Computed values

Formula  Symmetry  System  Functional  Remark  Result  lab value
Ta3Mo5  No. 229  on the lattice of V3Mo5  HSE06  -  DOS within ~0.2 eV of E_F 0.347 states/eV per atom  -
NbTiSi  No. 139  -  PBEsol  -  DOS within ~0.2 eV of E_F 0.657 states/eV per atom; Voigt–Reuss–Hill shear modulus 88.65 GPa; Hill Young's modulus E_H 227.6 GPa; C11 244.4 GPa; C12 160.1 GPa; C13 106.4 GPa  -
ordered K0.5Na0.25Li0.25CuSe  No. 12  -  PBEsol  -  ΔH_f -0.63 eV per atom  -
tetragonal YSi2  -  -  r²SCAN  -  DOS within ~0.2 eV of E_F 0.381 states/eV per atom  -
V2MoAl  No. 71  -  BEEF-vdW  -  volume 14.4 A^3/atom  -
ferroelectric orthorhombic HfO2  -  -  r²SCAN  -  cell parameter a 5.247 Å; length of lattice vector b 5.030 Å; c-axis lattice parameter 5.059 Å; crystal density 10.47 g/cm³; mean nearest-neighbour distance 2.060 Å; shortest center-to-vertex distance in the Hf coordination polyhedron 2.032 Å  HfO2 (tetragonal, P42/nmc): density 10.1 g/cm³
KLiS  P4/nmm  -  DD-r²SCANH  -  calculated minimum direct energy gap 5.298 eV  -
ordered PtS0.5Se0.5  No. 115  -2% uniaxial strain along [110]  PET-OMAD-S (machine-learned potential)  -  strain-induced change in total energy 0.527 meV/atom; uniaxial stress (+ tensile, − compressive) -0.442 GPa  -
Cu2ZnSiSe2Te2  No. 42  -  HISS  -  volume 23.9 A^3/atom  -
Sc2SSe2  No. 12  -  r²SCAN  -  harmonic mean of the directional hole effective masses 0.438 mₑ  -
Cd3GeI8  No. 166  -0.5% biaxial strain in the (0001) plane  rVV10  -  strain-induced change in total energy 0.268 meV/atom; mean in-plane stress (negative in compression) -0.235 GPa  -
Fr2BaCl4  No. 139  on the lattice of Fr2PbCl4  r²SCAN  without LO-TO splitting  top zone-centre optical mode 303 1/cm  -